DFT results

formula & symmetry & case & method & remark & result \\
\hline
TiPtSi & #62 & (010) surface, 7.6 Å film & DFT (PBE) & - & surface energy 2.24 J/m2 \\
Al3Sb2As & #156 & Sn_Al (next to 1 As and 3 Sb), 1 in 12 & PBE+D3 & doubtful: it includes the strain energy of another functional's geometry & substitution energy 1.11 eV \\
Sc2TiSiO7 & #8 & (010) surface, 13.0 Å film & HSE03 & - & electron affinity 1.82 eV \\
TiNbAlC & #164 & - & DFT (PBEsol) & - & lattice constant a 3.063 Å; lattice constant c 13.77 Å \\
Bi2Te2Se & #166 & 2D sheet, 1 layer & DFT (r2SCAN) & - & electron effective mass 0.11 m_e \\
PdNiSi2 & Pmmn & (010) surface, 9.9 Å film & DFT (PBEsol) & - & work function 4.82 eV \\
Ga2Al3As4Sb & #160 & (11-20) surface, 4.1 Å film & DFT (PBE) & - & ionization potential 5.38 eV \\
Al4SbAs2P & P-42m & - & PBE+SOC & - & theoretical band gap 0.52 eV \\